Formula & Symmetry & System & measured & Method & Remark & Result \\
\hline
dual cation-doped m-ZrO2 (P21/c) with Gd on 6.25% and Si on 3.12% of cation sites and charge-compensating vacancies on 1.56% of O sites & - & stress-free, one quasi-random Zr29Gd2SiO63 cell & - & HSE06 hybrid DFT & not checked against measurements & orientationally averaged ε_∞ 4.39 \\
product complex of the gas-phase silylation Ir(Me-amd)(CO)2 + SiH4 → Ir(SiH3)(CO)2 + HMe-amd & - & singlet; HMe-amd: N,N'-dimethylacetamidine, Me-amd: N,N'-dimethylacetamidinate & - & ωB97X-D3(BJ) & - & interatomic distance R(Ir-N) for the bond cleaved during the reaction 2.12 Å; Mayer bond order of the Ir–N bond broken in the reaction 0.44; interatomic distance R(H-Si) for the bond cleaved during the reaction 3.19 Å; Mayer bond order of the H–Si bond broken in the reaction 0.00; Ir–Si distance (bond formed in the reaction) 2.42 Å; iridium-silicon bond order from Mayer analysis for the bond that the reaction forms 0.84 \\
the reaction PO* → O* + P* on Si-terminated NbSi2(10-12) & - & - & - & r²SCAN+rVV10//rev-vdW-DF2 & the same calculation in rev-vdW-DF2 missed its lab check & activation barrier relative to the adsorbed reactant 0.20 eV \\
InGaZnO4 (IGZO) & #10 & fluorine-fluorine pair (F_i–F_O), with its cations ordered, in its lowest form at each charge & - & DD-r²SCAN & not checked against measurements & (2+/+) defect level above the top of the valence band 0.71 eV; ∂(ε(+2/+1) − E_VBM)/∂P -24 meV/GPa; d(E_C − E_T)/dp, +2/+1 level 47 meV/GPa \\
amorphous Al2O3 with 7.2 OH per nm² & - & tricarbonyl(cycloheptatriene)molybdenum adsorbed on a full inhibitor layer of (dimethylamino)trimethylsilane (bound by SiMe3(NMe2) + H* → SiC3H9* + C2H7N; 2.7 per nm²), less one molecule per cell,, 1.11 nm² cell & - & transition-state theory on ωB97M-V//r²SCAN+rVV10 & not checked against measurements; one patch of a glass that a learned potential made; the slab has a lower form; with estimated vibrations & Arrhenius E_a for molecular desorption at 250 °C 1.05 eV; log10 k_des (k_des in s⁻¹) for desorption of the intact molecule at 150 °C 7.4; log10 k_des (k_des in s⁻¹) for desorption of the intact molecule at 250 °C 9.8; log10 k_des (k_des in s⁻¹) for desorption of the intact molecule at 350 °C 11.4 \\
Ir(cyclo[CH2CHCHCHCHCH])(MeCp) adsorbed on Ir(111) & - & - & - & rev-vdW-DF2 & this method missed its lab check & formation energy relative to Ir(s), CH4(g) and H2(g) 10.07 eV \\
initially clean Ni(110) after adsorption of 11.8 H atoms per nm² & - & 0.68 nm² cell & - & RPBE//r²SCAN+rVV10 & its electronic state is in doubt; r2SCAN+rVV10 missed its lab check on level shifts & work function (WF) 4.47 eV; work function change relative to the unmodified surface 0.16 eV \\
bare W(110) & - & O atom (bonded to H and C, and to W of the surface; donating an H bond to O) of intact adsorbed acetylacetone (enol), coverage 0.88 per nm² & - & PBEsol ΔSCF on r²SCAN+rVV10 geometries & not checked against measurements & core-level O 1s binding-energy shift (relative to O bonded to H and C in gaseous Hacac, after adding the adsorbate-free surface's work function) -0.89 eV \\
amorphous GaZnO_x (Ga/Zn = 1/2) & - & Zn atom (neighbours O at 1.90, 1.90, 1.98 and 2.22 Å; nearest metal Ga at 2.84 Å; 4.76 Å from the defect) at an O vacancy (charge +1; the missing O was bonded to 1 Ga and 2 Zn; nearest metals Ga at 1.7 Å, Zn at 2.0 Å, Zn at 2.3 Å, Ga at 3.2 Å and Ga at 3.5 Å) & - & r2SCAN meta-GGA & a learned potential made the glass; this form is never the stable one in HSE06 & s-projected atomic spin population (PAW sphere) 0.004 electrons; p-electron spin moment of the atom within its PAW sphere 0.004 electrons; spin-up minus spin-down d occupation in the atom's PAW sphere 0.004 electrons \\
an isolated pair of neutral C and Zn atoms & - & lowest electronic state found, spin-unrestricted & - & scalar-relativistic r²SCAN & - & difference between the numbers of majority- and minority-spin electrons at 1.5 Å 2; difference between the numbers of majority- and minority-spin electrons at 1.6 Å 2 \\
amorphous Al2O3 on amorphous InGaZnO4 & - & O atom (bonded to 1 Ga at 1.88 Å, 1 Zn at 1.91 Å, 1 Cu at 2.09 Å and 1 In at 2.27 Å; bonded to the added Cu; 3.4 Å into the amorphous InGaZnO4 from the interface) at Cu on Ga's site with added H (charge 0; spin moment 1 μB; 1.6 Å into the amorphous InGaZnO4 from the interface) in a stack & - & r²SCAN ΔSCF on HSE06 geometries & atoms' shifts narrowly missed their lab check; one small model of the interface; the mean of any spin-split line & O 1s core-level shift with respect to the mean binding energy in the interior of a-InGaZnO4 without the defect -0.32 eV \\
•Si≡Si3 defect near the SiO2/Si(001) interface & - & 0.8 Å into the Si from interface 2 & - & r2SCAN meta-GGA & one site in one model; the same calculation in HSE06 failed its lab check & effective U for charge state 0 0.93 eV \\
bare Ru(0001) & - & reaction Ru(acac)2(CO)2 → Ru(acac)(CO)2* + acac* (Ru(acac)2(CO)2 = bis(acetylacetonato)dicarbonylruthenium), 1.57 nm² cell & - & optB88-vdW//r²SCAN+rVV10 & r2SCAN+rVV10 missed its lab check on barriers; a higher saddle may lie on the way; crowded by its periodic images; the adsorbed molecule has a nearly broken bond & activation energy from the adsorbed state 0.77 eV \\
breaking of the silicon-silicon bond in Si(SiH3)(OH)2-SiH3 (a molecular model of silicon) by the H2F3⁻ ion in water & - & 3 further explicit waters, etchant at 1 mol/L, an alternative to the lowest path found, associative path & - & PBE0-D3(BJ)/SMD//B3LYP-D4 & this method missed its lab check & Gibbs energy of activation at 25 °C taken as the largest increase from the reactants or any preceding minimum 61.5 kJ mol⁻¹ \\
Al & Fm-3m & (221) surface, unreconstructed, vicinal to (111) & Al (Fm-3m): mean surface energy 0.98 J/m² & LDA on rescaled PBEsol geometries & not checked against measurements & surface energy per unit area 1.1 J m⁻² \\
the reaction CH3C(N)NH* → CH3C(N)N* + H* on Al/Co-terminated CoAl(110) & - & - & - & RPBE//rev-vdW-DF2 & - & activation barrier relative to the adsorbed reactant 1.05 eV \\
hydroxylated monoclinic ZrO2(-111) facet bearing 4.5 bridging OH groups per square nanometer & - & reaction O-H* + HfCl4 → O-HfCl3* + HCl at a full inhibitor layer of trimethoxy(propyl)silane (bound by Si(nPr)(OMe)3 + H* → SiC5H13O2* + CH4O; 2.3 per nm²), 1.33 nm² cell, gas at 10 Pa & - & transition-state theory on HSE06-D3(BJ)//r²SCAN+rVV10 & not checked against measurements; other bonds change too; with estimated vibrations & E_a(from adsorbed state, 250 °C) in the Arrhenius rate law 1.11 eV; log10 of the rate constant from the adsorbed state in s⁻¹ at 250 °C 0.6; lg(k_rev/s⁻¹), T = 250 °C 10.6; log10 of the reaction probability at 250 °C -11.5 \\
C2 adsorbed on θ-CuAl2(001) with Al termination & - & - & - & r²SCAN+rVV10//rev-vdW-DF2 & the same calculation in rev-vdW-DF2 missed its lab check & E_f (vs. CH4(g), H2(g)) 4.06 eV \\
molecular O2 interstitial defect in amorphous InGaO (In/Ga = 2/1) & - & mean over sites beside voids, Fermi level at the conduction band minimum, against O2 gas & - & HISS & a learned potential made the glass; not checked against measurements, and a related check on crystals missed; without dispersion & formation energy of the defect in the 0 charge state 1.42 eV; formation energy of the defect in the -1 charge state -0.01 eV; formation energy of the defect in the -2 charge state -0.75 eV \\
β-silicon nitride & #176 & chromium substitutional on silicon, in its lowest form at each charge & - & DD-r²SCAN & the supercell may bias an open shell's anisotropy; not checked against measurements & change in formation energy per unit tensile biaxial strain in the (001) plane for charge state -2 with the Fermi level at the valence band maximum -266 meV/%; dE_f/dε for uniaxial stress ∥ [100] (ε > 0 in tension, q = -2, E_F = E_VBM, min. over orientations) -108 meV/%; upper limit over orientations of the formation energy vs. tensile strain slope, uniaxial stress along [100], charge -2, Fermi energy at the valence band edge -13 meV/% \\
surface reaction of acac ligands with adsorbed H2O to adsorbed Hacac and OH on Rh(211) & - & Hacac: acetylacetone (enol), acac: acetylacetonate & - & harmonic transition-state theory on RPBE//rev-vdW-DF2 & - & log10(k_f/s⁻¹) at 200 °C, per site at unit coverages 10.2; log10(k_f/s⁻¹) at 300 °C, per site at unit coverages 10.4; log10(k_f/s⁻¹) at 400 °C, per site at unit coverages 10.6; log₁₀(k_−1/s⁻¹), reverse step, per site with θ = 1 for each reacting adsorbate, T = 300 °C 10.8 \\
H + Cu system (two neutral atoms in free space) & - & lowest electronic state found, head-on collision, by centre-of-mass energy & - & scalar-relativistic CCSD(T) & not checked against measurements & turning-point distance for a collision energy of 1 eV 0.981 Å; turning-point distance for a collision energy of 3 eV 0.912 Å; turning-point distance for a collision energy of 10 eV 0.771 Å; turning-point distance for a collision energy of 30 eV 0.600 Å; turning-point distance for a collision energy of 100 eV 0.418 Å; turning-point distance for a collision energy of 300 eV 0.2812 Å \\
splitting of a free TiCl2(NH2)2 molecule into neutral TiCl(NH2)2 and Cl fragments & - & - & - & ωB97M-V//ωB97X-D3(BJ) & not checked against measurements & bond dissociation energy at 0 K 4.07 eV \\
polar orthorhombic (Pca21) HfO2 with Ce on 6.25% of the cation sites & - & stress-free, one quasi-random Hf30Ce2O64 cell, uniform polarization reversal with the polar and spacer layers swapping roles & - & r2SCAN meta-GGA & not checked against measurements & total energy change on polarization reversal with the dopant configuration frozen 0.0 meV per formula unit; spontaneous polarisation along c, taken as half the switched charge 49.6 μC/cm² \\